DFT results

According to r2SCAN+rVV10, SiSb2 (Pbam) has an E_f of 0.10 eV atom⁻¹. At the DFT-r2SCAN level, TbHoO2(OH)2 (Pm, #6) shows an E_f of -2.90 eV atom⁻¹. According to DFT-r2SCAN, Pd13Se2 (P-1) has an E_f of -0.08 eV atom⁻¹. At the DFT-r2SCAN level, Ca2H3I (P-3m1, #164) shows an E_f of -0.95 eV atom⁻¹. According to r2SCAN+rVV10, K4AgPu3S8 (potassium silver plutonium sulfide) (C2/m, #12) has an E_f of -1.63 eV atom⁻¹. At the DFT-r2SCAN level, intermetallic Y3Pt2Ga7 (Cmmm, #65) shows an E_f of -0.85 eV atom⁻¹. At the DFT-r2SCAN level, intermetallic SrMg5Pt2 (Immm, #71) shows an E_f of -0.62 eV atom⁻¹. According to r2SCAN+rVV10, Sr6AsP2Cl3 (C2/m, #12) has an E_f of -1.98 eV atom⁻¹. At the DFT-r2SCAN level, KPtAgH6 (potassium platinum silver hydride) (P312, #149) shows an E_f of -0.20 eV atom⁻¹. According to r2SCAN+rVV10, C6H12N2O8 (P21/c, #14) has an E_f of -0.77 eV atom⁻¹. According to r2SCAN+rVV10, BaIn2Te2Se2 (Cccm) has an E_f of -1.09 eV atom⁻¹. At the r2SCAN+rVV10 level, La2Zn2I (lanthanum zinc iodide) (R-3m, #166) shows an E_f of -0.80 eV atom⁻¹. According to DFT-r2SCAN, MgAg4Bi (F-43m) has an E_f of -0.01 eV atom⁻¹. At the DFT-r2SCAN level, K3CaIrO6 (potassium calcium iridium oxide) (R-3c, #167) shows an E_f of -1.64 eV atom⁻¹. According to DFT-r2SCAN, Nb3As2 (P4/m) has an E_f of -0.67 eV atom⁻¹. According to DFT-r2SCAN, intermetallic K2In3 (I4/mmm, #139) has an E_f of -0.27 eV atom⁻¹. According to DFT-r2SCAN, ZrSe (zirconium selenide) (Pnma, #62) has an E_f of -1.47 eV atom⁻¹. At the DFT-r2SCAN level, RuRhAlGe (ruthenium rhodium aluminum germanide) (F-43m, #216) shows an E_f of -0.63 eV atom⁻¹. At the DFT-r2SCAN level, BaCuPu2N4 (barium copper plutonium nitride) (Cmcm, #63) shows an E_f of -1.07 eV atom⁻¹. At the r2SCAN+rVV10 level, Pu2Cl8F (P-1, #2) shows an E_f of -2.07 eV atom⁻¹. According to r2SCAN+rVV10, C10H18FN7STe (P-1, #2) has an E_f of -0.02 eV atom⁻¹. According to DFT-r2SCAN, Ta5AlB2 (tantalum aluminum boride) (I4/mcm, #140) has an E_f of -0.54 eV atom⁻¹. According to DFT-r2SCAN, Y4Sc3 (C2/m) has an E_f of 0.10 eV atom⁻¹. According to DFT-r2SCAN, Ca2Au3Ge2 (C2/m) has an E_f of -0.58 eV atom⁻¹.